compound; space group; system; method; remark; result
gaseous Co(vtms)(CO)2(NO); -; name: dicarbonyl(nitrosyl)(vinyltrimethylsilane)cobalt; r2SCAN-D4//ωB97X-D3(BJ); not checked against measurements; "vertical IE 7.97 eV; first adiabatic ionization energy 7.76 eV; adiabatic electron affinity (AEA) 1.24 eV; anion vertical electron detachment energy (VEDE) 2.00 eV"
3C-SiC; F-43m; Ru incorporated on the Si sublattice (RuSi), 3C polytype, charge +1, spin 1/2, about D2d symmetry, nucleus: C with 3 Si at 1.90 to 1.92 Å and 1 Ru at 1.96 Å, 1.96 Å from the atom with the most spin, mean of 4 alike; r2SCAN on HSE06 geometries; -; Voronoi spin population of the atom 0.026 electrons